First-principles data

HSE06 gives LaCsTe2 [R3m] a calculated smallest direct gap of 2.837 eV and a hole mass (harmonic mean over directions) of 0.565 m_e.
PBEsol predicts that the (100) surface plane of cesium calcium bromide (CsCaBr3) [Cmcm] (4.3-Å-thick slab) has a calculated smallest direct gap of 4.346 eV.
PBEsol gives the (010) surface of Ag2SnSSe2 [Cmc21] (7.2 Å film) a calculated smallest direct gap of 0.654 eV.
HSE06+D3 gives Hf3S5Te [P31m] a calculated smallest direct gap of 1.999 eV.
sX-LDA predicts that vacancy-ordered double perovskite rubidium hexachlorozirconate has a calculated smallest direct gap of 4.623 eV.
r2SCAN+SOC predicts that Sc4C2SSe(11-20) surface [P-6m2] (5.2-Å-thick slab) has a calculated smallest direct gap of 0.669 eV.
r²SCAN predicts that the (0001) surface of Li3As [P63/mmc] (11.7 Å film) has a calculated smallest direct gap of 1.758 eV.
HISS+SOC gives a two-dimensional crystal of HfTl2Se3 [P21/m] (1 ML) a calculated smallest direct gap of 1.653 eV.
HSE06+D3 gives a two-dimensional crystal of SiSSe [P21/c] (number of layers: 2) a calculated smallest direct gap of 4.057 eV.
HSE06+D3 predicts that barium diselenite (BaSe2O5) [C2/c] has a calculated smallest direct gap of 4.634 eV.
TM gives HgMgTe2(11-20) surface [P3m1] (4.6-Å-thick slab) a calculated smallest direct gap of 2.348 eV.
HSE06 predicts that CaSr3S4(110) surface [P4/mmm] (11.8-Å-thick slab) has a calculated smallest direct gap of 3.522 eV.
GLLB-SC gives ZnMgS2 [Pmn21] a calculated smallest direct gap of 4.625 eV.
MS1 gives a two-dimensional crystal of lead cyanamide (PbCN2) [Pnma] (1 ML) a calculated smallest direct gap of 2.494 eV.
TPSS predicts that GeSb2SeTe3 [Pm] has a calculated smallest direct gap of 0.352 eV.
LDA predicts that the (100) surface of Cd5S4Se [I-4] (18.6 Å film) has a calculated smallest direct gap of 0.566 eV.
LDA gives a sheet of Ca2SCl2 [R-3m] (3 layers) a calculated smallest direct gap of 4.097 eV.
HISS predicts that the (110) surface of Ti2FePtSb2 [I-42d] (4.3 Å film) has a calculated smallest direct gap of 1.205 eV.
HSE06 gives the (010) surface of InAl4P4As [Imm2] (7.9 Å film) a calculated smallest direct gap of 1.914 eV.
LDA predicts that the (001) surface of ZrTaO4 [P21/c] (10.5 Å film) has a calculated smallest direct gap of 0.418 eV.
HSE06 gives the (100) surface plane of lead dioxide (PbO2) [Pnma] (16.3-Å-thick slab) a calculated smallest direct gap of 0.855 eV.
HSE06 gives Au2CsF7(001) surface [C2/c] (12.6-Å-thick slab) a calculated smallest direct gap of 4.146 eV.
PBEsol predicts that the (010) surface of AgCdAlTe3 [Cm] (4.4 Å film) has a calculated smallest direct gap of 1.920 eV.
HISS predicts that SnZnSe2 [P63mc] has a calculated smallest direct gap of 1.358 eV.
HSE06+D3(BJ) predicts that Pt2Sn2TiSe10 [C2/m] has a calculated smallest direct gap of 0.758 eV.
HSE06 predicts that CdMgS2(010) surface [Cm] (8.1-Å-thick slab) has a calculated smallest direct gap of 3.500 eV.
PBEsol+D3 gives AlGaN2(010) surface [Cm] (7.9-Å-thick slab) a calculated smallest direct gap of 2.225 eV.
N12 predicts that yttrium orthoaluminate (YAlO3) [Pmc21] has a calculated smallest direct gap of 4.550 eV.
HSE06 gives rhombohedral sodium azide(10-10) surface (5.3-Å-thick slab) a calculated smallest direct gap of 2.932 eV.
HSE06 gives In2TeS4(100) surface [I4/m] (14.5-Å-thick slab) a calculated smallest direct gap of 2.454 eV.
HSE12s gives a two-dimensional crystal of Ga6Te3SeS2 [Cm] (1 ML) a calculated smallest direct gap of 2.522 eV.
HSE06@PBE gives Ga5PAs4(100) surface [Imm2] (7.9-Å-thick slab) a calculated smallest direct gap of 1.702 eV. In the lab, bulk GaP0.2As0.8 (alloy, F-43m) shows a band gap of 1.65 eV (300 K, direct, electroreflectance).